Compound & Symmetry & Functional & Result \\
\hline
GaPSeS$_3$ & P1 & r2SCAN+rVV10, averaged at 300 K & average hole effective mass 0.85 m_e \\
InZrS$_3$Cl & P2$_1$/m & r2SCAN+rVV10, averaged at 300 K & average hole effective mass 0.75 m_e \\
CsBiO$_2$ & C2/c & r2SCAN, averaged at 300 K & average hole effective mass 3.06 m_e \\
Ra$_2$LuSbO$_6$ & Fm$\bar{3}$m & r2SCAN, averaged at 300 K & average hole effective mass 2.89 m_e \\
PbInBr$_3$ & Cmcm & r2SCAN, averaged at 300 K & average hole effective mass 1.279 m_e \\
CsPb$_2$Ta$_3$O$_{10}$ & Amm2 & r2SCAN, averaged at 300 K & average hole effective mass 0.89 m_e \\
InTeBr & Pnnm & r2SCAN+rVV10, averaged at 300 K & average hole effective mass 1.08 m_e \\
Sr$_3$Sc$_2$O$_5$I$_2$ & Cmcm & r2SCAN+rVV10, averaged at 300 K & average hole effective mass 1.22 m_e \\
vacancy-ordered double perovskite K$_2$PdCl$_6$ & - & r2SCAN, averaged at 300 K & average hole effective mass 1.907 m_e \\
Li2ThN2 & P-3 & r2SCAN, averaged at 300 K & average hole effective mass 1.04 m_e \\
Pb$_2$HfO$_4$ & P2$_1$/c & r2SCAN, averaged at 300 K & average hole effective mass 1.85 m_e \\
TlMnIO$_6$ & P312 & r2SCAN+U, averaged at 300 K & average hole effective mass 0.70 m_e \\
Rb$_2$AuSb & Cmcm & r2SCAN+rVV10, averaged at 300 K & average hole effective mass 2.16 m_e \\
fergusonite YNbO$_4$ & - & r2SCAN, averaged at 300 K & average hole effective mass 2.25 m_e \\
CaInBr$_3$ & Cmcm & r2SCAN+rVV10, averaged at 300 K & average hole effective mass 1.65 m_e \\
Lu$_2$Cr$_4$GaAl & R$\bar{3}$m & r2SCAN+rVV10, averaged at 300 K & average hole effective mass 0.77 m_e \\
Cs2HfI6 & Fm-3m & r2SCAN+rVV10, averaged at 300 K & average hole effective mass 1.11 m_e \\
Tl$_2$Pb$_2$Ge$_2$O$_7$ & P$\bar{3}$m1 & r2SCAN, averaged at 300 K & average hole effective mass 2.02 m_e \\
MgAl$_2$Te$_4$ & R$\bar{3}$m & r2SCAN+rVV10, averaged at 300 K & average hole effective mass 1.72 m_e \\
La2MnPdO6 & R-3 & r2SCAN, averaged at 300 K & average hole effective mass 0.62 m_e \\
RbSrSb & Pnma & a calculation of effective masses (r2SCAN on HSE06+D3's structure, without spin-orbit coupling) & average hole effective mass 3.90 m_e; DOS effective mass of electrons m$_{de}$ 0.28 m_e; effective electron mass m$_n$* in the direction of lowest mass 0.28 m_e; electron effective mass in the heaviest direction 0.35 m_e; splitting between the lowest and next conduction bands at the conduction band minimum 0.10 eV; density of states effective mass of holes m$_{dh}$ 5.04 m_e \\
MgWN2 & P63/mmc & r2SCAN+rVV10, averaged at 300 K & average hole effective mass 0.39 m_e \\
K$_2$BaSnTe$_4$ & I$\bar{4}$2m & r2SCAN+rVV10, averaged at 300 K & average hole effective mass 0.92 m_e \\
CsIO3 & I-43m & r2SCAN+rVV10, averaged at 300 K & average hole effective mass 0.62 m_e \\
NbTe4I & C2/m & r2SCAN+D4, averaged at 300 K & average hole effective mass 0.56 m_e \\
ZrIBr & C2/m & r2SCAN+rVV10, averaged at 300 K & average hole effective mass 1.01 m_e \\
Si7O13 & P21 & r2SCAN, averaged at 300 K & average hole effective mass 0.92 m_e \\
MnS & P63/mmc & r2SCAN+rVV10, averaged at 300 K & average hole effective mass 0.44 m_e \\
RbY2CuS4 & Cmcm & r2SCAN+rVV10, averaged at 300 K & average hole effective mass 0.99 m_e \\
WMo$_3$Te$_6$Se$_2$ & P$\bar{6}$m2 & r2SCAN+D4, averaged at 300 K & average hole effective mass 1.21 m_e \\
ZrSn(BO3)2 & R-3 & r2SCAN, averaged at 300 K & average hole effective mass 1.70 m_e \\
NaAgWSe4 & I222 & r2SCAN, averaged at 300 K & average hole effective mass 1.03 m_e \\